Computed values

Q: What does LDA give for a neutral vacant Si site (Va(Si)) (next to 3 Ge, 3 Mo, 2 Si and 2 W) in MoW2GeSi5 in Fmm2, No. 42 (supercell of 27 atoms)?
A: The N(E) within ~0.4 eV of E_F is 0.351 states/eV per atom.

Task: estimate the GFN1-xTB (tight binding) result for NbMo3Se8 in Pmm2.
Answer: N(E) within ~0.4 eV of E_F 0.319 states/eV per atom

Q: What does vdW-DF-C09 give for zirconium titanium carbide (Zr4TiC5) in C2/m, No. 12 (remark: doubtful)?
A: The N(E) within ~0.4 eV of E_F is 0.149 states/eV per atom.

Q: What does r2SCAN give for Zn substituting for Si in VSi2 in P3112 (1 in 18)?
A: The N(E) within ~0.4 eV of E_F is 0.420 states/eV per atom.

Task: estimate the PBE result for a N-for-C substitution (N(C)) (site 4 of 5) in aluminum hafnium zirconium carbide (Al4HfZrC5) in R3m, No. 160 (dopant: N, 6.67%).
Answer: N(E) within ~0.4 eV of E_F 0.095 states/eV per atom

Task: estimate the PBEsol result for barium magnesium silicide (BaMg4Si3) in P4/mmm, No. 123.
Answer: N(E) within ~0.4 eV of E_F 0.188 states/eV per atom

Q: What does AM05 give for PtNiCuAl2 intermetallic in P3m1, No. 156?
A: The N(E) within ~0.4 eV of E_F is 0.450 states/eV per atom.

Task: estimate the r2SCAN result for Ir3Al4 intermetallic in C2/m, No. 12.
Answer: N(E) within ~0.4 eV of E_F 0.440 states/eV per atom